Within r²SCAN+rVV10, Cu₂CrS₄ (copper chromium sulfide) (#121) is found to have an electron eff. mass (ab plane) of 2.1 m_0 and a me* along c of 2.2 m_0.
Within r²SCAN+rVV10, C₁₈H₁₆CdN₁₄O₂ (#2) is found to have an electron m* at 13° relative to [011] of 1.4 m_0, a me* (8° from [100]) of 10 m_0 and an electron m* at 15° relative to [011̄] of 50 m_0.
Within r²SCAN+U, SrTiVO₅ (strontium titanium vanadium oxide) (#15) is found to have an electron m* at 11° relative to [101̄] of 1.3 m_0, a me* along b of 1.3 m_0 and an electron m* at 6° relative to [101] of 1.4 m_0.
Within r2SCAN, CsS₂O₄ (#14) is found to have an electron effective mass along the a axis of 5.7 m_0.
C11H12FIN4O3 (P1) was studied in r²SCAN+rVV10, where its effective electron mass along a direction 15° from [010] equals 0.88 m_0 and its me* at 18° from the (100) plane normal equals 3.8 m_0.
Within r²SCAN+rVV10, C₁₀H₈N₂O₄ (#4) is found to have a me* along b of 8.2 m_0, a me* (2° from [100]) of 9.6 m_0 and an electron effective mass at 2° from c* of 46 m_0.
Within r²SCAN+U, Li₂MgVO₄ (lithium magnesium vanadium oxide) (#10) is found to have an electron m* at 12° relative to [101̄] of 3.0 m_0, an electron m* at 12° relative to [101] of 7.3 m_0 and a me* along b of 11 m_0.
Within r²SCAN+U, AgFeF₄ (silver iron fluoride) (#53) is found to have an electron effective mass along the a axis of 23 m_0.